{"formula": "Cu3AgI4", "sg": "P-43m", "case": "Zn substituting for Ag, 1 in 4", "xc": "PET-OMat-S+D3(BJ) (machine-learned potential)", "substitutional energy [eV]": 0.54}
{"formula": "calcite-type iron(III) borate", "sg": "R3̄c", "case": "neutral B_Fe, 40-atom supercell", "xc": "PBEsol", "total spin moment per cell [μB]": 5.001, "largest atomic spin magnetic moment [μB]": 3.843}
{"formula": "Cd₃SSe₂ (100)", "sg": "Imm2", "case": "8.6 Å thick film", "xc": "r2SCAN", "surface formation energy [J/m^2]": 0.38}
{"formula": "Bi₂Sb₂Se₃Te₃", "sg": "Cm", "xc": "PBE+D3(BJ)", "mean atomic volume [Å³/atom]": 30.3}
{"formula": "PdNiZn₂", "sg": "Pmmm", "case": "Au_Pd, 1 of 8 replaced", "xc": "r2SCAN", "remark": "doubtful: it includes the strain energy of another functional's geometry", "substitutional energy [eV]": 0.77}
{"formula": "δ-tungsten mononitride (112̄0)", "sg": "P6̄m2", "case": "8.5 Å thick film", "xc": "PBE", "density of electronic states g(E) within roughly 0.2 eV on either side of the Fermi level [states/eV per atom]": 0.527}
{"formula": "Hf₃SnSe₈", "sg": "P3̄m1", "case": "2D sheet, 1L", "xc": "PET-MAD-S 1.6 (machine-learned potential)", "remark": "doubtful: it includes the strain energy of another functional's geometry", "formation enthalpy [eV per atom]": -1.22}
{"formula": "In₄NPAs₂", "sg": "P1", "case": "neutral V_N, 32-atom supercell", "xc": "PBE", "mean radial displacement of the defect's first coordination shell (positive outward) [Å]": 0.132, "maximum host-atom displacement Δr_max [Å]": 0.639}
{"formula": "Al₃N₂As (100)", "sg": "Imm2", "case": "4.9 Å thick film", "xc": "MACE-MPA-0 (machine-learned potential)", "surface formation energy [J/m^2]": 1.24}
{"formula": "Ti2CSi", "sg": "Pmc21", "case": "(010) surface, 9.4 Å film", "xc": "RPBE", "work function Φ [eV]": 4.13}
{"formula": "zinc-blende cadmium(II) telluride (110)", "case": "4.5 Å thick film", "xc": "HSE06", "calculated energy band gap [eV]": 2.80, "experimental value": "bulk CdTe (F-43m): band gap 1.49 eV (300 K)"}
{"formula": "ordered GaTe₀.₅Se₀.₅", "sg": "P6̄m2", "case": "P_Te, 1 of 8 replaced", "xc": "PBE+D3(BJ)", "remark": "doubtful: the moment doesn't fit the electron count, so bands are partly filled on this k-mesh", "total spin moment per cell [μB]": 0.558, "largest atomic spin magnetic moment [μB]": 0.044}
{"formula": "CuPt-ordered Ga₀.₅Al₀.₅As", "sg": "R3m", "xc": "r2SCAN", "mean atomic volume [Å³/atom]": 22.8}
{"formula": "BaSnO2", "sg": "P21/c", "case": "(010) surface, 10.9 Å film", "xc": "PBEsol", "ionization potential (IP) [eV]": 3.46}
{"formula": "Sc2GaN3", "sg": "P-3m1", "case": "(10-10) surface, 5.4 Å film", "xc": "PET-OMAD-S (machine-learned potential)", "surface formation energy [J/m^2]": 2.11}
{"formula": "IrPd₂NiGe₂", "sg": "P4/nmm", "case": "In_Pd (9-fold site), In doping level: 25%", "xc": "PBEsol", "density of electronic states g(E) within roughly 0.4 eV on either side of the Fermi level [states/eV per atom]": 0.350}
{"formula": "TiPN₃", "sg": "Amm2", "xc": "PBEsol", "mean atomic volume [Å³/atom]": 12.7}
{"formula": "rock-salt thorium monosulphide (110)", "case": "4.0 Å thick film", "xc": "r²SCAN+SOC", "remark": "doubtful", "density of electronic states g(E) within roughly 0.2 eV on either side of the Fermi level [states/eV per atom]": 1.018}
{"formula": "PtPdSe₄", "sg": "P2₁/c", "case": "Cu_Pd, 1 of 4 replaced", "xc": "PBEsol", "remark": "doubtful: it includes the strain energy of another functional's geometry", "substitutional energy [eV]": 0.80}
{"formula": "In₂GaP₂As (010)", "sg": "Imm2", "case": "12.3 Å thick film", "xc": "HSE06@PBE", "calculated minimum direct band gap [eV]": 1.577}
{"formula": "SnBi (100)", "sg": "I4̄m2", "case": "18.6 Å thick film", "xc": "PBE", "nearest-neighbor distance averaged over all atoms [Å]": 3.155, "slab thickness d between the centres of the outermost atoms [Å]": 15.90, "minimum distance between any two atoms [Å]": 3.119}
{"formula": "VSnS₄", "sg": "C2/m", "xc": "HSE06", "calculated energy band gap [eV]": 0.00}
{"formula": "Ti2VC2N", "sg": "I4mm", "xc": "PET-MAD-S 1.6 (machine-learned potential)", "elastic constant C44 [GPa]": 136.5}
{"formula": "BiSbTe₃", "sg": "C2/m", "xc": "PBE+D3(BJ)", "mean atomic volume [Å³/atom]": 32.6}
{"formula": "W", "sg": "Im-3m", "case": "neutral W interstitial, 32-atom cell, from the pure elements", "xc": "SevenNet-0 (machine-learned potential)", "formation enthalpy [eV]": 6.48}
{"formula": "TiMoS₃Se", "sg": "P3m1", "case": "Sb_S (site 3 of 3), 1 of 12 replaced", "xc": "rSCAN", "density of electronic states g(E) within roughly 0.4 eV on either side of the Fermi level [states/eV per atom]": 0.319}
{"formula": "Sr2HfZrN4", "sg": "C2/m", "xc": "PET-OMAD-S (machine-learned potential)", "incompressibility [GPa]": 158}
{"formula": "SrIrO₃", "sg": "Cmcm", "xc": "LAK", "magnetization M [μB per atom]": 0.20}
{"formula": "CSi₇", "sg": "Amm2", "xc": "GFN1-xTB (tight binding)", "density of electronic states g(E) within roughly 0.4 eV on either side of the Fermi level [states/eV per atom]": 0.179}
{"formula": "ordered Hf₀.₅Zr₀.₅O₂ (100)", "sg": "P2₁", "case": "15.1 Å thick film", "xc": "PBEsol", "surface formation energy [J/m^2]": 1.90}
{"formula": "La₂SSe₂", "sg": "P6̄m2", "xc": "PBE", "effective mass of electrons [mₑ]": 0.92}
{"formula": "fcc lanthanum metal", "sg": "Fm3̄m", "case": "Li_La, 1 of 27 replaced", "xc": "PBEsol", "density of electronic states g(E) within roughly 0.4 eV on either side of the Fermi level [states/eV per atom]": 1.548}